Simulation summary

An In atom (neighbours O at 2.12, 2.12, 2.13, 2.14 and 2.22 Å; nearest metal Zn at 3.12 Å; 5.06 Å from the defect) at an O vacancy with one H 4.1 Å away (charge 0; as H on metal; the missing O was bonded to 2 In, 1 Ga and 1 Zn; the metals nearest to the vacant site are In at 1.9 Å, In at 2.1 Å, Zn at 2.2 Å, Ga at 3.3 Å and Ga at 3.4 Å) in non-crystalline InGaZnO₄ was studied in HSE06 on r2SCAN geometries (remark: not checked against measurements; a learned potential made the glass; it may ionize in a larger cell; this method's Ga and In couplings were 30 to 70% too small in two measured radicals; the isotropic part lacks core polarization; this form is never the stable one in HSE06), where its isotropic hyperfine parameter a for In-115 equals 96.0 MHz, its principal ¹¹⁵In hyperfine coupling constant of least magnitude equals 95.0 MHz, its second-strongest principal hyperfine coupling to the indium-115 nucleus equals 96.0 MHz and its largest-magnitude eigenvalue of the In-115 hyperfine matrix equals 97.0 MHz. Within LAK on r2SCAN geometries, an In atom (neighbours O at 2.10, 2.14, 2.16, 2.43 and 2.44 Å; nearest metal Ga at 2.90 Å; 3.36 Å from the defect) with the most spin in its sphere at an O vacancy holding one H (charge 0; as H on metal; the missing O was bonded to 1 In and 2 Ga; nearest metals Ga at 1.7 Å, Ga at 1.9 Å, Ga at 3.0 Å, Ga at 3.2 Å and In at 3.3 Å) in amorphous ternary oxide containing indium and gallium in a mole ratio of 1 to 2 (remark: not checked against measurements; a learned potential made the glass; it may ionize in a larger cell; the isotropic part lacks core polarization; this form is never the stable one in HSE06) is found to have an isotropic hyperfine parameter a for In-115 of 2595 MHz, a principal ¹¹⁵In hyperfine coupling constant of least magnitude of 2534 MHz, a second-strongest principal hyperfine coupling to the indium-115 nucleus of 2540 MHz and a largest-magnitude eigenvalue of the In-115 hyperfine matrix of 2710 MHz. Within LAK on r2SCAN geometries, an In atom (neighbours O at 2.06, 2.06, 2.07 and 2.07 Å; nearest metal Zn at 3.03 Å; 2.27 Å from the defect) at an O vacancy (charge +1; the missing O was bonded to 2 In and 2 Zn; nearest metals Zn at 2.1 Å, In at 2.1 Å, Zn at 2.2 Å, In at 2.3 Å and Ga at 3.7 Å) in a-InGaZnO (In:Ga:Zn = 5:1:6) (remark: not checked against measurements; a learned potential made the glass; the structure isn't a minimum in HSE06; it may ionize in a larger cell; the isotropic part lacks core polarization; this form is never the stable one in HSE06) is found to have an isotropic hyperfine parameter a for In-115 of 241 MHz, a principal ¹¹⁵In hyperfine coupling constant of least magnitude of 229 MHz, a second-strongest principal hyperfine coupling to the indium-115 nucleus of 232 MHz and a largest-magnitude eigenvalue of the In-115 hyperfine matrix of 261 MHz.